crystal  space group  system  theory  remark  result
gas-phase dissociative ionization e⁻ + WOCl4(SMe2) → WOCl4 + Me2S⁺ + 2 e⁻  -  -  r2SCAN-D4//ωB97X-D3(BJ)  not checked against measurements  thermochemical threshold E_th(0 K) 9.06 eV
the gas-phase dissociative electron attachment e⁻ + MoMeCl → MoCl + CH3⁻  -  -  ωB97M-V//ωB97X-D3(BJ)  not checked against measurements  thermochemical threshold E_th(0 K) 2.27 eV
AlIr  #221  iridium self-interstitial (Irᵢ)  PBEsol + defect scattering theory  not checked against measurements; a host atom left its site as it relaxed; spin-orbit coupling would change it  dρ_0/dc (c → 0) 71.1 μΩ cm per at.%
amorphous form of InGaZnO₄  -  O atom (bonded to 1 In and 2 Ga; 2.45 Å from the defect) at interstitial H (charge -1; as a hydroxyl; nearest metals In at 2.6 Å, Zn at 2.6 Å, Ga at 2.7 Å, Ga at 2.8 Å and In at 3.0 Å)  HSE06 on r2SCAN geometries  such values missed their lab check; a learned potential made the glass; metals trap two of the electrons, and in HSE06 such forms are almost never as stable as charge +1; includes a lasting rearrangement of the glass  ¹⁷O QCC (C_Q) 6.12 MHz
Ia-3 In₂O₃ containing 1.9×10²¹ H atoms/cm³ in place of 4.17% of the O atoms  -  periodic dopants in charge state q = 0, undoped lattice parameters from r2SCAN, w/o SOC  TASK on r2SCAN geometries  the same calculation in HSE06 missed its lab check  calculated ΔE_g on doping (host-like band edges) 0.340 eV
an extra Zn atom in amorphous Si4O5N2  -  Fermi level at mid-gap  PBEsol on r2SCAN geometries  not checked against measurements; a learned potential made the glass; no lower charge was tried  equilibrium charge state 0.00 e
dried amorphous SiO₂ surface with strained, exposed Si and a free OH density of 1.4 nm⁻²  -  N atom (bonded to 2 H and C, and to Si of the surface) of intact adsorbed BuNH2, coverage 0.69 × 10¹⁴ cm⁻²  r2SCAN on r2SCAN+rVV10 geometries  one small patch, and a learned potential made the glass; the surface is metastable, as it has a lower form  Bader effective charge of nitrogen in the ground state -1.37 e; net Bader charge of the core-ionized nitrogen atom, core-hole charge included -1.30 e; adsorbate's uptake of Bader electrons in response to core ionisation (overstates the charge transfer) 0.14
P-doped silica glass (PSG, atomic P/Si = 1/8, Si₃₂P₄O₇₄ supercell)  -  one Ar atom, deepest energy well in a single cell, centered 3.13 Å from the closest atom of the undisturbed matrix, with a closest contact of 3.17 Å between Ar and O  r2SCAN on r2SCAN+rVV10 geometries  not checked against measurements; the glass is a bond-switching model  E_sol (vs. free gas, < 0 if bound) -0.04 eV
5-layer stack of BN in Ab Bc Ab Ba Ac stacking  -  stacking listed bottom to top, anions in uppercase  r2SCAN+rVV10  not checked against measurements  absolute K-point VBM position (referenced to the vacuum above) -5.977 eV; layer-projected weight of the valence band maximum (VBM) on layer 1 from the bottom 98 %; layer-projected weight of the valence band maximum (VBM) on layer 2 from the bottom 0.00 %; layer-projected weight of the valence band maximum (VBM) on layer 3 from the bottom 2 %; layer-projected weight of the valence band maximum (VBM) on layer 4 from the bottom 0.00 %; layer-projected weight of the valence band maximum (VBM) on layer 5 from the bottom 0.00 %
(B, Y)-codoped w-AlN with B on 8.33% and Y on 8.33% of cation sites  -  σ = 0, monodomain, single SQS configuration, Al₄₀B₄Y₄N₄₈  r2SCAN  the same calculation in r2SCAN+rVV10 missed its lab check  piezoelectric modulus d33 7.1 pm/V; piezoelectric modulus d31 -2.8 pm/V; piezoelectric modulus d15 -3.0 pm/V; effective piezoelectric coefficient d33,f of a clamped film along c 5.11 pm/V
the gas-phase dissociative electron attachment e⁻ + CrF5 → CrF4 + F⁻  -  -  r2SCAN-D4//ωB97X-D3(BJ)  not checked against measurements  thermochemical threshold E_th(0 K) -1.27 eV
bixbyite In₂O₃  #206  interstitial nitrogen atom (Nᵢ), charge +1, spin 1, about C1 symmetry, nucleus: O with 4 In at 2.16 to 2.26 Å, 2.78 Å from the atom with the most spin  r2SCAN on HSE06 geometries  in a test radical the isotropic part was over 25% off the all-electron value  isotropic ¹⁷O HFCC -7.64 MHz; uniaxial hyperfine constant b of the oxygen-17 nucleus (A∥ = a + 2b) -2.49 MHz
gaseous CHF2CF2CH2F  -  name: 1,1,2,2,3-pentafluoropropane  ωB97M-V without VV10//ωB97X-D3(BJ)  -  permanent electric dipole moment 1.69 D; α_iso (static, electronic) 6.41 Å3
the aqueous equilibrium [SbCl(OH)2] + Cl⁻ + H⁺ ⇌ [SbCl2(OH)(H2O)]  -  -  PBE0-D3(BJ)/SMD//B3LYP-D4 with 12 explicit outer waters  not checked against measurements, and ωB97M-V/SMD's mean absolute error on binding constants is 1.8 log units  common logarithm of the reaction equilibrium constant at 25 °C 0.3
clean (0001) surface of ruthenium  -  reaction MoO2Cl2 → MoO2Cl2* (between the inhibitors) at a full inhibitor layer of ethanol (bound by EtOH → C2H5O* + ½ H2; 5.7 per nm²), less one molecule per cell,, 10 Pa gas pressure, 1.57 nm² cell  transition-state theory on optB88-vdW//r2SCAN+rVV10  not checked against measurements; from a constrained structure, not a true saddle; the adsorbed precursor is ionized, so this holds only at about one per cell; the inhibitors move aside, over an unknown barrier; the product can fall back, so it assumes a further step that takes 1 s; the top may be a constrained point on the way into the layer; with estimated vibrations  log10 of net reaction events per site per second at 250 °C, disregarding competing reactions 4.2; log10 of net reaction events per site per second at 400 °C, disregarding competing reactions 1.6; log10 of net reaction events per site per second at 550 °C, disregarding competing reactions -1.1
a-Al₂O₃ (7.2 OH/nm²)  -  MoOCl4 adsorbed on a full inhibitor layer of ethanol (bound by EtOH + OH* → C2H5O* + H2O; 5.4 per nm²), supercell area of 1.11 nm²  optB88-vdW//r2SCAN+rVV10  not checked against measurements; one patch of a glass that a learned potential made; the slab has a lower form  molecular E_ads, negative for exothermic adsorption -0.73 eV
amorphous indium-zinc oxide (1:3 In:Zn)  -  O vacancy (charge +1; the missing O was bonded to 4 Zn; nearest metals Zn at 1.7 Å, Zn at 2.0 Å, Zn at 2.4 Å, Zn at 2.5 Å and Zn at 3.4 Å)  HSE06 on r2SCAN geometries  not checked against measurements; a learned potential made the glass; this form is never the stable one in HSE06  rms width of the whole ESR spectrum from In, Ga and H hyperfine coupling 17.0 mT; standard deviation of the full EPR spectrum due to In, Ga and H hyperfine splittings excluding the largest-contributing nucleus 9.8 mT; normalized participation ratio of the spin density (~150-atom cell) 0.065
free-standing wz-GaN(10-10) (bulk space group P6_3mc, thickness of 5 cation layers)  -  before adsorption  r2SCAN+rVV10  the same calculation in HSE06 missed its lab check; the k-mesh can miss a band edge  ionization energy from the bulk VBM averaged over both surfaces 6.06 eV
β-Ga₂O₃  #12  gallium self-interstitial (Gaᵢ), spin-polarized, total moment 1 μB at charge state +2 and 0 μB at charge state +1  DD-r2SCAN  one charge is never the lowest (negative U); the host also self-traps holes; such barriers missed their lab check, and real ones can be far lower  classical hole capture barrier at charge +1 from the configuration coordinate diagram 2.15 eV; Marcus activation energy for hole capture by the defect in charge state +1 1.90 eV
hydroxylated monoclinic HfO2(-111), with 2.3 terminal OH, 2.3 bridging OH and 2.3 H2O per nm²  -  reaction O-H* + SiMe3(NMe2) → O-SiMe3* + HNMe2 (first ligand exchange), simulation cell of area 1.31 nm²  HSE06-D3(BJ)//r2SCAN+rVV10  r2SCAN+rVV10 missed its lab check on barriers; a higher saddle may lie on the way; a lower path may exist; the by-product is still bonded  backward activation energy from the adsorbed product complex 0.13 eV
bare Pt(111)  -  Cl atom (bonded to 3 Pt of the surface) of the adsorbed product of the step HfCl4 → HfCl3* + Cl*, coverage 0.94 per nm²  r2SCAN ΔSCF on r2SCAN+rVV10 geometries  not checked against measurements; the program warned about the relaxation's electronic state; the product may have lower forms  Cl 2p3/2 XPS chemical shift referenced to Cl bonded to Hf in the free HfCl₄ molecule after addition of the adsorbate-free surface's work function -1.89 eV; Cl 2p3/2 CLS in the initial-state approximation, relative to Cl bonded to Hf in gas-phase HfCl₄, after addition of the adsorbate-free slab's work function 1.58 eV; Cl 2p3/2 core-level shift minus its initial-state part, both relative to Cl bonded to Hf in gas-phase HfCl₄ and with the adsorbate-free surface work function added -3.47 eV
gas-phase oxidative addition Pt(CH3)2(cod) + H2 → PtH2(CH3)2(cod)  -  cod: 1,5-cyclooctadiene  PW6B95-D3(BJ)//ωB97X-D3(BJ)  the same calculation in ωB97M-V missed its lab check on transition metals' reaction enthalpies; the path may end in a higher isomer of the product  enthalpy change from reactants to products at 298 K 73.9 kJ mol⁻¹
Ru at the coincidence interface of Cu(111) with two sheets of graphene  -  1 solute per 0.66 nm², 12:13 surface-cell coincidence, twist 16.1°, graphene strain -1.5% and -1.5%  r2SCAN+rVV10  not checked against measurements; an idealized interface, with no sites tried inside the graphene  free-surface segregation energy from a substitutional site in bulk Cu (negative if bound) (solute on the graphene fracture surface) 4.44 eV
gas-phase dissociative ionization e⁻ + GaMe2(SiH3) → GaMe2⁺ + SiH3 + 2 e⁻  -  -  CCSD(T)//ωB97X-D3(BJ)  not checked against measurements  thermochemical threshold E_th(0 K) 8.93 eV